ZrAl8C7 in R-3m, dilute Sn impurity by r2SCAN (remark: it replaces Al) => enthalpy of solution at saturation 1.91 eV, solute relaxation volume 6.1 Å³ per solute atom
Be0.375Zn0.625SiN2 in Pna21, configurationally random alloy by r2SCAN => mean nearest-neighbor Be–N bond distance 1.84 Å, mean nearest-neighbor Zn–N bond distance 2.01 Å
YNi4Al8 in I4/mmm, (101)-oriented surface, Al-terminated, with YNi2Al2 beneath by r2SCAN => work function Φ 4.1 eV
Ag2TiF6 in P42/mnm, hole trapped by its own lattice distortion by r2SCAN => self-trapping energy 1.09 eV, trap level above the valence band edge 2.31 eV, lattice distortion energy 1.22 eV
CdSnAs2 in P-4m2, (101)-oriented surface, CdSn-terminated, with 2 As beneath and, on the other side, terminated by 2 As, with CdSn beneath by r²SCAN+rVV10 => mean specific surface energy 0.82 J m-2, mean direction-averaged surface stress (tensile positive) 0.3 N/m
Ag2ZnSiS4 in Pc, (010) surface, ending in S over AgZnS, from the bulk band edges by HSE06 => ionization potential 6.7 eV
CrVO4-type InPO4 in Cmcm, Zr on In's site by r²SCAN with HSE06 band edges (remark: further charges may be stable) => no. of unpaired electrons for defect charge +1 0.00, no. of unpaired electrons for defect charge 0 1
SrAl2GeO6 in C2/c, interstitial O by r²SCAN with HSE06 band edges => ZPL position for hole capture by a center of charge -1 3.07 eV, lattice relaxation energy for hole capture by the -1 charge state 2.46 eV, average vibrational quantum for hole capture by a center of charge -1 26 meV, lower limit on the Huang–Rhys factor for hole capture by a center of charge -1 93.5, classical hole capture barrier (q = -1) 0.04 eV
Ba3NiSb2O9 in P63/mmc, (0001) surface, ending in half a plane of Ni over BaO3 by r²SCAN+U => E − E_VBM of occupied surface states 0.22 eV, empty surface state depth below E_C 0.47 eV, isotropic surface stress f (tensile positive) -1.3 N/m
zinc-blende SiGe in F-43m, As on Si's site next to As on Si's site, an ordered alloy by r2SCAN (remark: As_Si–As_Si(+2) can rearrange into a lower defect; As_Si–As_Si can rearrange into a lower defect) => pairing energy for (As_Si-As_Si)²⁺ from As_Si⁺ + As_Si⁺ (positive means attraction) -0.27 eV
ErFe2Ge2 in I4/mmm, (101)-oriented surface, Er-terminated, with Fe beneath and, on the other side, Fe-terminated, with Ge beneath by r2SCAN => mean specific surface energy 1.68 J m-2, mean direction-averaged surface stress (tensile positive) -0.2 N/m
BaPtAuSn2 in P4/nmm, (001)-oriented surface, terminated by a half layer of Ba, with Pt beneath by r2SCAN => work function Φ 1.8 eV
CuC2S2O6F6 in P-1, (100) surface, ending in CS over OF, from the bulk band edges by r²SCAN+rVV10 => CBM depth below vacuum 5.4 eV
La4B4Br5 in C2/m, (10-1)-oriented surface, Br-terminated, with LaBr2 beneath by r²SCAN+rVV10 => isotropic surface stress f (tensile positive) 0.1 N/m
KErO2 in R-3m, Cl_O center by HSE06 (remark: 4f levels left out) => (+/0) level relative to the valence band maximum 5.58 eV, (+/0) level's depth below the conduction band minimum 0.06 eV
wurtsalt ZnZrN2, (11-20)-oriented surface, ZnZrN2-terminated, with ZnZrN2 beneath, from the bulk band edges by HSE06 => ionization potential 4.6 eV
double perovskite Sr2AlTaO6, (100)-oriented surface, AlTaO4-terminated, with Sr2O2 beneath, from the bulk band edges by r2SCAN => CBM depth below vacuum 2.1 eV
BaZnAsF in P4/nmm, Pm on Ba's site by r²SCAN with HSE06 band edges (remark: 4f levels left out) => (+/0) level relative to the valence band maximum 0.99 eV, (+/0) level's depth below the conduction band minimum 0.01 eV
SiP in C2/m by r²SCAN+rVV10 => E_above_hull 0.0 meV per atom, cohesive energy (E_coh) 4.35 eV atom⁻¹, volumetric mass density 2.37 g/cm^3; vs experiment: SiP (Cmc21): density = 2.4 g/cm³ (powder)
SrCaSi in Pnma, V_Si center by r²SCAN with HSE06 band edges (remark: further charges may be stable) => ZPL position for hole capture by a center of charge +1 0.68 eV, lattice relaxation energy for hole capture by the +1 charge state 0.16 eV, average vibrational quantum for hole capture by a center of charge +1 23 meV, lower limit on the Huang–Rhys factor for hole capture by a center of charge +1 7.0, classical hole capture barrier (q = +1) 0.42 eV, PL peak position for radiative hole capture by the +1 charge state 0.52 eV
RbTi2Br9 in P2/c, F_Br center, Wyckoff position 2f (0.5, 0.46, 0.25), chemical potentials set by the host's decomposition products by r²SCAN+rVV10 with HSE06 band edges => defect formation enthalpy with the Fermi energy at midgap 0.42 eV
K2NiF4-type Ca2SiO4 in I4/mmm, interstitial Si by r²SCAN with HSE06 band edges => ZPL position for hole capture by a center of charge 0 3.35 eV, lattice relaxation energy for hole capture by the 0 charge state 1.35 eV, average vibrational quantum for hole capture by a center of charge 0 59 meV, classical hole capture barrier (q = 0) 0.74 eV, PL peak position for radiative hole capture by the 0 charge state 2.00 eV, spectral width of the emission at T = 300 K (h⁺ capture, initial q = 0) 0.74 eV
LaIr4B4 in P42/n, (100)-oriented surface, Ir-terminated, with IrB beneath by r2SCAN => work function Φ 5.5 eV
Ce3In in Pm-3m, dilute Mg impurity by r2SCAN (remark: it replaces In; with a chemical potential of -1.36 eV for the replaced atom) => heat of solution with respect to the pure elemental solute 0.25 eV